With r2SCAN+rVV10, we obtain for Cd3Ga2Te6 [C2] a formation enthalpy of -0.45 eV/atom. With r2SCAN+rVV10, we obtain for orthorhombic CoB (cobalt monoboride) [Cmcm, no. 63] (spin polarization neglected) a formation enthalpy of -0.28 eV/atom. Calculations on trigonal Bi7CrRu16O48 [P-31m, no. 162] with r²SCAN yield a formation enthalpy of -1.19 eV/atom. With r²SCAN, we obtain for rhombohedral Zr16Mo4C19 [R3m, no. 160] (spin polarization neglected) a formation enthalpy of -0.80 eV/atom. With r2SCAN+rVV10, we obtain for tetragonal Bi2O2Te (bismuth oxytelluride) [I4/mmm, no. 139] a formation enthalpy of -1.02 eV/atom. With HSE06+D3, we obtain for triclinic Te3SeO8 [P-1, no. 2] a formation enthalpy of -0.92 eV/atom. With r²SCAN, we obtain for monoclinic HfNb2C3 [C2/m, no. 12] a formation enthalpy of -0.80 eV/atom. Calculations on HgCdTeSe [R3m] with r2SCANh yield a formation enthalpy of -0.48 eV/atom. Calculations on rhombohedral Ir3Cu [R-3m, no. 166] with r²SCAN yield a formation enthalpy of 0.04 eV/atom. With r²SCAN, we obtain for tetragonal Cu2SeCl [I-42d, no. 122] a formation enthalpy of -0.37 eV/atom. Calculations on CuC6O4N6H4 [C2/m] with r2SCAN+rVV10 yield a formation enthalpy of 0.01 eV/atom. With r²SCAN, we obtain for orthorhombic Hf3Ni4As4 [Immm, no. 71] a formation enthalpy of -0.72 eV/atom. Calculations on TiV3 [Immm] with r²SCAN yield a formation enthalpy of 0.01 eV/atom. Calculations on tetragonal Sr2CeNb2N6 [I4/mmm, no. 139] with HSE06 yield a formation enthalpy of -1.26 eV/atom. Calculations on monoclinic SrWN3 [C2/c, no. 15] with r2SCAN+rVV10 yield a formation enthalpy of -0.79 eV/atom. Calculations on monoclinic BiSb7(PO4)8 [Cm, no. 8] with rev-vdW-DF2 yield a formation enthalpy of -1.97 eV/atom. Calculations on Y5Cu2 [C2/c] with r²SCAN yield a formation enthalpy of -0.12 eV/atom. With r²SCAN, we obtain for trigonal Rb2PtC2 [P-3m1, no. 164] a formation enthalpy of -0.16 eV/atom. With r²SCAN, we obtain for alpha-alumina [R-3c, no. 167] a formation enthalpy of -3.31 eV/atom. As measured, Al2O3 (R-3c) has a formation enthalpy of -1669.8 kJ/mol (α (corundum), 298 K). Calculations on trigonal CdBiAs [P3m1, no. 156] with r2SCAN+rVV10 yield a formation enthalpy of 0.05 eV/atom. With r²SCAN, we obtain for ZrNbN2 [P63/mmc] a formation enthalpy of -1.53 eV/atom. Calculations on cubic ordered Cd0.25Zn0.75Se [P-43m, no. 215] with r²SCAN yield a formation enthalpy of -0.81 eV/atom. Calculations on monoclinic NaBa16Cu15O24 [Cm, no. 8] with r2SCANh yield a formation enthalpy of -1.86 eV/atom. With r2SCAN+rVV10, we obtain for orthorhombic HgZn2Te3 [Cmc21, no. 36] a formation enthalpy of -0.40 eV/atom.